| crystal | symmetry | system | theory | remark | energy of formation [eV] |
|---|---|---|---|---|---|
| Y-Rh-Pd compound Y4Rh3Pd | P4/mmm | neutral missing Rh atom (site 1 of 3), relative to the pure elements, supercell of 32 atoms | r²SCAN+SOC | - | 1.62 |
| Fe-Co-Ni compound Fe4Co4Ni5 | I4/m | neutral missing Co atom, relative to the pure elements, supercell of 26 atoms | vdW-DF2 | doubtful: it includes the strain energy of another functional's geometry | 0.93 |
| Ba2Mg4Sn3Sb (barium magnesium tin antimonide) | P-4m2 | neutral Sb antisite on the Mg site (site 1 of 3), relative to the pure elements, supercell of 40 atoms | SevenNet-l3i5 (machine-learned potential) | - | 0.80 |
| CdHg2ZnS4 (cadmium mercury zinc sulfide) | R3m | neutral missing S atom (next to 1 Hg and 3 Zn), relative to the pure elements, supercell of 32 atoms | r2SCAN | - | 2.08 |